r²SCAN + T-matrix and Boltzmann transport gives the point defect Be_Al in alpha-Al2O3 (R-3c) (1×10²⁰ cm⁻³ defects in the +3 charge state, Be displaced from the lattice site on relaxation, without phonon–carrier scattering) (remark: this method missed its lab check on dopants that give free carriers; the defect's scattering is probably a little low) a 300 K lattice thermal conductivity k_⊥c of 28.7 W/(m·K) and a phonon thermal conductivity parallel to the c-axis at room temperature of 29.9 W/(m·K).

HSE06 (partly with r²SCAN force constants) + T-matrix and Boltzmann transport predicts that the point defect Hf_C in zinc-blende CSi (charge state 0, off-center Hf resembling a vacancy-interstitial pair, defect density 1e20 cm⁻³) (remark: the same calculation in r2SCAN missed its lab check; may not be converged in the phonon mesh; from a small supercell, whose images affect the defect strongly) has a lattice thermal conductivity at room temperature with defect scattering from the mass difference only of 173 W/(m·K) and a lattice thermal conductivity κ_L at room temperature including only the force-constant perturbation of the defect of 213 W/(m·K).

HSE06 (partly with r²SCAN force constants) + T-matrix and Boltzmann transport predicts that the point defect S_N in wurtzite AlN (charge state +1, free-carrier scattering neglected, defect concentration 1 × 10²⁰ cm⁻³) (remark: the same calculation in r2SCAN missed its lab check on dopants that give free carriers; the defect's scattering is probably a little low) has a 300 K lattice thermal conductivity k_⊥c of 197 W/(m·K) and a phonon thermal conductivity parallel to the c-axis at room temperature of 184 W/(m·K).

PBEsol (partly with r²SCAN force constants) + T-matrix and Boltzmann transport predicts that the point defect H_i in zinc-blende Ge0.5Si0.5 (ordered structure, +1 charge state, defect concentration 1×10²⁰ cm⁻³, electron-phonon scattering neglected) (remark: the same calculation in r2SCAN missed its lab check on dopants that give free carriers; the real, disordered material conducts heat much less well; rough, as an atom is too loosely held to be harmonic) has a κ_L (300 K, massless defect, IFC perturbation only) of 67.8 W/(m·K).

r²SCAN + T-matrix and Boltzmann transport predicts that the point defect Y_Si in diamond cubic Si (charge state +1, off-center Y, free-carrier scattering neglected) (remark: this method missed its lab check on dopants that give free carriers; rough, as its electronic state depends on the k-points; sensitive to a small gap between the defect's levels) has a lattice thermal conductivity κ_L (300 K, 1e17 defects/cm³) of 163 W/(m·K), a κ_L at room temperature with 1 × 10¹⁸ defects/cm³ of 153 W/(m·K), a k_L (300 K, defect conc. 1e19 cm⁻³) of 116 W/(m·K) and a κ_ph (T = 300 K, N_def = 1 × 10²⁰ cm⁻³) of 53.8 W/(m·K).

PBEsol (partly with r²SCAN force constants) + T-matrix and Boltzmann transport gives the point defect Sc_C in cubic diamond (C) (charge state -1, free-carrier scattering neglected, defect concentration 1 × 10²⁰ cm⁻³) (remark: the same calculation in r2SCAN missed its lab check on dopants that give free carriers; may not be converged in the phonon mesh; from a small supercell, whose images affect the defect strongly) a κ_ph at room temperature for a 20 nm phonon-boundary scattering length of 61.3 W/(m·K), a κ_ph at room temperature for a 100 nm phonon-boundary scattering length of 157 W/(m·K) and a κ_ph at room temperature for a 1000 nm phonon-boundary scattering length of 283 W/(m·K).

HSE06 (partly with r²SCAN force constants) + T-matrix and Boltzmann transport predicts that the point defect Na_Ga in GaInO4Zn (R3m) (ordered host, defect charge -2, carrier scattering of phonons omitted, direction-averaged) (remark: the same calculation in r2SCAN missed its lab check on dopants that give free carriers; the defect's scattering is probably a little low; the real, disordered material conducts heat much less well) has a lattice thermal conductivity κ_L (300 K, 1e17 defects/cm³) of 25.4 W/(m·K), a κ_L at room temperature with 1 × 10¹⁸ defects/cm³ of 25.3 W/(m·K), a k_L (300 K, defect conc. 1e19 cm⁻³) of 24.9 W/(m·K), a κ_ph (T = 300 K, N_def = 1 × 10²⁰ cm⁻³) of 21.9 W/(m·K) and a lattice thermal conductivity κ_L (300 K, 1e21 defects/cm³) of 13.5 W/(m·K).

PBEsol (partly with r²SCAN force constants) + T-matrix and Boltzmann transport predicts that the point defect P_O in bixbyite In2O3 (1×10²⁰ cm⁻³ defects in the +1 charge state, P displaced from the lattice site on relaxation, without phonon–carrier scattering) (remark: the same calculation in r2SCAN missed its lab check on dopants that give free carriers) has a lattice thermal conductivity at room temperature with defect scattering from the mass difference only of 12.8 W/(m·K).

r²SCAN + T-matrix and Boltzmann transport gives O on As's site in cubic BAs (F-43m) (charge +1, O relaxed off the site, no free-carrier scattering, 1e20 defects/cm³) (remark: this method missed its lab check on dopants that give free carriers) a lattice thermal conductivity at room temperature with defect scattering from the mass difference only of 234 W/(m·K) and a lattice thermal conductivity κ_L at room temperature including only the force-constant perturbation of the defect of 98.5 W/(m·K).

PBEsol (partly with r²SCAN force constants) + T-matrix and Boltzmann transport gives Ge on Ga's site in β-Ga2O3 (C2/m) (tetrahedral Ga site, charge +1, no free-carrier scattering, 1e20 defects/cm³, averaged over directions) (remark: the same calculation in r2SCAN missed its lab check on dopants that give free carriers; the defect's scattering is probably a little low) a lattice thermal conductivity κ_L at room temperature including only the force-constant perturbation of the defect of 16.5 W/(m·K).